Computed values

With r²SCAN, we obtain for Co4MnTa (F-43m) a magnetic moment of 1.5 μB per atom.
Calculations on Ti2MnSr3O9 (P-3m1) with r²SCAN yield a density of 5.34 g/cm³, an energy above competing phases of -1 meV/atom and a cohesive energy of 6.09 eV/atom.
Calculations on the (103) surface of Nb2TaC3 (Immm) with r²SCAN yield a work function of 3.6 eV.
Calculations on B16TeSe15 (Cm) with r2SCAN+D4 yield a density of 4.63 g/cm³ and an energy above competing phases of 32 meV/atom.
Calculations on BiZr3O (Cmcm) with r²SCAN yield a magnetic moment of 0.0 μB per atom.
Calculations on TiN with r²SCAN yield a density of 5.42 g/cm³, an energy above competing phases of -67 meV/atom, a cohesive energy of 6.68 eV/atom and a states at Fermi level of 0.41 per eV per atom. Experimentally, it has a density of 5.43 g/cm³ (theoretical density) and a cohesive energy of 6.7 eV per atom (rock-salt).
With r2SCAN+U+rVV10, we obtain for Mn7Sb10O18Br8 (P-1) a magnetic moment of 0.0 μB per atom.
With r²SCAN, we obtain for Al2Au2La (P4/nmm) a volume of 21 Å³ per atom.
With r2SCAN, against HSE06's band edges, we obtain for interstitial Na in Mg4Nb2O9 (P-3c1) a defect's donor level, below the conduction-band bottom of 0.93 eV and a defect's deepest level, from the nearer band edge of 0.93 eV.
With RPBE, we obtain for the (01-18) surface of NbTi3C4 (R-3m) (slab: large) an adsorption energy of CO by RPBE of -1.054 eV.
With r2SCAN+rVV10, we obtain for RhBi24As7S48 (P1) a density of 5.91 g/cm³, an energy above competing phases of 57 meV/atom and a cohesive energy of 3.30 eV/atom.
With HSE06, we obtain for LuGa7B8F32 (I-42m) a calculated least direct gap of 1.55 eV and a calculated band gap with spin-orbit coupling of 1.53 eV.
Calculations on Sr2CdP2 (Cmc21) with an optimally tuned hybrid (PBE-based) yield a tuned share of exact exchange at short range of 22.5 % and a spread of the Wannier function that it's tuned on of 3.36 Å².
Calculations on Cd2GeO4 (Pnma) with HSE06 yield a calculated least direct gap of 3.08 eV.
With RPBE, we obtain for alpha-Ta2C an adsorption energy of H by RPBE of -1.11 eV.
Calculations on TlCu72Si23 (P-6m2) (spin-unpolarized) with r²SCAN yield a volume of 12 Å³ per atom.